Calculated properties

Q: What does HSE06 give for In_Sn in hexagonal BiCu3Sn2 [P63/mmc] (1 out of 12)?
A: The substitution energy is -0.05 eV.

Q: What does rev-vdW-DF2 give for the tetragonal As5Cu6Sr2(101) surface [I4/mmm] (4.1 Å thick layer)?
A: The density of states within about 0.2 eV of the Fermi level is 0.257 states/eV per atom.

Task: estimate the HSE06 result for the rhombohedral Al2CoNi2(10-11) surface [R-3m] (9.1 Å thick layer) (remark: doubtful: it includes the strain energy of another functional's geometry).
Answer: surface energy 1.56 J/m²

Task: estimate the r2SCAN result for tetragonal F6MgNaRb2 [I4/mmm].
Answer: lattice constant a 5.966 Å and lattice constant c 8.431 Å

Task: estimate the PBEsol result for the hexagonal SeTi(11-20) surface [P-6m2] (8.4 Å thick layer).
Answer: surface energy 1.50 J/m²

Task: estimate the HISS result for the (100) surface of CdC4N2H4Cl2 [C2/m] (17.3 Å film).
Answer: ionization potential 7.79 eV

Q: What does r2SCAN give for the trigonal ordered Zr0.5Ti0.5As(11-20) surface [P-3m1] (9.2 Å thick layer)?
A: The density of states within about 0.2 eV of the Fermi level is 0.626 states/eV per atom.

Task: estimate the MGGAC result for cubic Fe3Ge [Fm-3m] (remark: doubtful).
Answer: net spin moment of the cell 29.76 μB

Q: What does PBEsol give for triclinic AlAs2Ga4N3 [P1]?
A: The hole mass (harmonic mean over directions) is 1.303 m_e, the shear modulus (Hill average) is 67.47 GPa, the Young's modulus (Hill average) is 170.8 GPa, the highest zone-centre vibration of the computed cell is 639.8 cm⁻¹, the energy of mixing from Ga5N3As2 and Al5N3As2 in the C2 structure is 11.41 meV/atom and the Poisson's ratio (Hill average) is 0.266.

Q: What does PBEsol give for the (110) surface of MoRu2 [C2/m] (5.2 Å film)?
A: The computed band gap is 0.00 eV.

Task: estimate the HSE06 result for Ta substituting for Ga in chalcopyrite CuGaS2 [I-42d] (1 in 8) (remark: doubtful: it includes the strain energy of another functional's geometry).
Answer: substitution energy 1.43 eV

Task: estimate the TASK result for the orthorhombic AuPt3(110) surface [Pmmm] (6.9 Å thick layer) (remark: doubtful).
Answer: density of states within about 0.2 eV of the Fermi level 1.279 states/eV per atom